Computed values

crystal; symmetry; case; theory; remark; result
clean a-InGaZnO4 surface; -; etch step CF4(g) → CF3 (on 1 O) + F (on 1 Ga and 1 Zn) (CF4 breaking its C-F bond), 1.16 nm² supercell; transition-state theory on rev-vdW-DF2//r²SCAN+rVV10; "not checked against measurements; one patch of a glass that a learned potential made"; "decadic logarithm of the barrier-crossing frequency per vacant site in s⁻¹ from the gas at 1 Torr and 25 °C -27.4; decadic logarithm of the barrier-crossing frequency per vacant site in s⁻¹ from the gas at 1 Torr and 250 °C -14.6; decadic logarithm of the barrier-crossing frequency per vacant site in s⁻¹ from the gas at 1 Torr and 600 °C -7.6; log10 of the rate constant in s⁻¹ for reaction from the adsorbed state at 25 °C -21.3; log10 of the rate constant in s⁻¹ for reaction from the adsorbed state at 250 °C -6.9; log10 of the rate constant in s⁻¹ for reaction from the adsorbed state at 600 °C 0.7"
gas-phase EI fragmentation GaCl2(OH) + e⁻ → [GaCl(OH)]⁺ + Cl + 2e⁻; -; -; ωB97M-V//ωB97X-D3(BJ); not checked against measurements; thermochemical threshold E_th(0 K) 12.14 eV
baddeleyite-type hafnium oxide; -; V_{O}–Sn_{Hf} complex, energetically preferred configuration in each charge state; DD-r²SCAN; "the supercell may bias an open shell's anisotropy; not checked against measurements"; "minimum principal component of the elastic dipole tensor, charge state -1, Fermi level at the valence band maximum (positive for expansion) 4.8 eV; middle eigenvalue of the elastic dipole tensor, charge state -1, E_F at the valence band maximum (positive for lattice expansion) 6.7 eV; maximum eigenvalue of the elastic dipole tensor P_ij for q = -1 and E_F = E_VBM (positive = expansive) 11.2 eV"
pristine Ru(0001) slab; -; band of the umbrella of CH3 bonded to three Ru (one mode per cell) at the reacting site before the step Me* + H* → CH4 (earlier: CH4 dissociates at a bond to H), 1.0 nm² supercell; rev-vdW-DF2; not checked against measurements; IR intensity per cell with the field normal to the surface 18 km/mol
amorphous phase of In-Ga-Zn-O with 2:1:1 cation stoichiometry; -; "O vacancy (charge +1; the missing O was bonded to 3 In and 1 Ga; nearest metals In at 1.9 Å, Ga at 2.2 Å, In at 2.7 Å, In at 3.4 Å and In at 3.6 Å)"; HSE06; "not checked against measurements; a learned potential made the glass"; energy relative to the average of the states with one more and one fewer electron (positive means this form is never stable) 1.01 eV
amorphous Si2N2O functionalized with NH2 at 1.7/nm², OH at 3.4/nm² and NH at 3.4/nm²; -; reaction N-H* + Si3H8 → N-SiH(SiH3)2* + H2, 1.18 nm² supercell, gas pressure 10 Pa; transition-state theory on rev-vdW-DF2//r²SCAN+rVV10; "this method missed its lab check on sticking probabilities; its edge-sharing tetrahedra may be unusually reactive; one patch of a glass that a learned potential made; the slab has a lower form; with estimated vibrations"; log10 of the rate constant from the adsorbed state in s⁻¹ at 250 °C -3.1
germanium; Fd-3m, No. 227; Frank partial of vacancy type, Burgers vector 1/3⟨111⟩, line along ⟨110⟩, fault plane (111), core structure: 5/7 ring, with every atom fourfold, dipole array with cores 17 Å apart; r2SCAN; "this method missed its lab check; the cell has little or no gap, so it may not be converged; the structures' cores lie at unlike spacings"; E_core − E_core(lowest structure in r2SCAN) 0.057 eV/Å
CH2F2 adsorbed on bare anatase TiO2(101); -; coverage 0.86 per nm², intact; ωB97M-V//r²SCAN+rVV10; not checked against measurements; adsorption energy E_ads (negative = exothermic) -0.58 eV
Mo; Im-3m; jump of one solute Ru atom into a neighboring Mo vacancy, 2.73 Å jump with fractional vector 0.5, 0.5, 0.5; r²SCAN + a wind-force scattering model; "this method missed its lab check; its sign is often wrong in transition metals"; electron-wind parameter K = ρZ_wind for I ∥ jump vector, counted negative when the wind drives the atom along the electron flow -144 μΩ cm
nickel monosilicide; Pnma, No. 62; W_{Si} defect; PBEsol on r²SCAN geometries; not checked against measurements; solution energy of W relative to bulk W and bulk Si 3.30 eV
beta-Si3N4; P63/m; vacancy of N next to interstitial H, charge -2, on the N site with 3 Si at 1.73 to 1.74 Å; r2SCAN; "such values missed their lab check; the frozen core may make Si's shifts 10 to 20% too large"; "initial-state Si 2p core-level binding energy shift relative to the pristine crystal for an atom 1.0 Å from the defect center -1.92 eV; initial-state Si 2p BE shift vs. the perfect crystal (avg. of 2 atoms, 2.0 Å from defect center) -1.99 eV; initial-state Si 2p core-level binding energy shift relative to the pristine crystal for an atom 2.9 Å from the defect center -0.82 eV; initial-state Si 2p BE shift vs. the perfect crystal (avg. of 2 atoms, 3.5 Å from defect center) -1.15 eV"
interstitial Cu in amorphous La2O3; -; energetically preferred site of each cell, arithmetic mean over cells; r2SCAN; "not checked against measurements; a learned potential made the glass; a charge between them is left out, as it didn't stay on the guest"; transition level ε(+/-) measured from the VBM 2.86 eV